Computed values

With optB86b-vdW on r2SCAN geometries, we obtain for dissolved Ag in Ru2Al3 [I4/mmm] (rich limits set by the pure elements or spontaneous vacancies, ignoring other compounds) (remark: the same calculation in r2SCAN missed its lab check; this route is in doubt) a Q (V_Ru mechanism, equilibrium, Ru-rich, from the most stable site) of 5.40 eV, a Q (V_Al mechanism, equilibrium, Ru-rich, from the most stable site) of 2.66 eV, a Q (V_Ru mechanism, equilibrium, Al-rich, from the most stable site) of 3.68 eV and a Q (V_Al mechanism, equilibrium, Al-rich, from the most stable site) of 6.52 eV.